Calculated properties

## Li$_{2}$GeSe$_{3}$ [Imm2]
BLYP results
volume: 25.5 A^3/atom

## Zr$_{3}$HfN$_{4}$ [Pmmm]
SOGGA11 results
bulk modulus B$_{0}$: 267 GPa

## GaAgSe$_{2}$O$_{8}$ [C2/m]
DFT-HSE06 results
calculated lowest direct band-gap energy E$_{dir}$: 3.337 eV

## RbLi2As [Fm-3m]
revPBE0 results
calculated bandgap energy: 2.67 eV

## In2Ga2Al3Sb7 [R3m]
OFR2 results
remark: doubtful: it includes the strain energy of another functional's geometry
ΔH$_{f}$: -0.18 eV/atom

## chalcopyrite InLiSe$_{2}$ [I-42d]
DFT-r2SCAN results
static dielectric constant ε$_{0}$: 8.3
experiment: InLiSe2 (orthorhombic, Pna21): static permittivity 8.5

## HgRbTlTe [F-43m]
TASK results
calculated lowest direct band-gap energy E$_{dir}$: 2.304 eV

## BaSrNI [P-3m1]
TM results
calculated lowest direct band-gap energy E$_{dir}$: 0.984 eV

## Pb2CdO2I2 [C2/m]
DFT (LDA) results
remark: doubtful
average electron effective mass: 0.39 m0

## Cu$_{3}$PSSe$_{3}$ [Cm]
evGW@r2SCAN results
calculated bandgap energy: 0.71 eV

## Al$_{3}$ScZn$_{2}$O$_{8}$ [R-3m]
DFT-HSE06 results
lowest optical phonon frequency at Γ (imaginary shown as negative): 172.1 cm^-1

## SnGeSi$_{6}$ [Pm]
DFT-PBEsol results
volume: 21.8 A^3/atom

## PdNiMnSe$_{6}$ [P312]
SCAN+rVV10 results
remark: not the ground state
volume: 19.8 A^3/atom

## Mn$_{3}$CoMgO$_{8}$ [P6$_{3}$mc]
PBEsol+DMFT results
remark: not the ground state
largest screened d-shell local moment in the paramagnetic phase: 2.939 μ_B
largest unscreened (instantaneous) d-shell local moment: 3.132 μ_B

## YSc2GaN4 [Pmm2]
PET-OMAD-S (machine-learned potential) results
ΔH$_{f}$: -1.35 eV/atom

## La4Se3SCl4 [Pm]
GW (G₀W₀@HSE06) results
calculated bandgap energy: 2.70 eV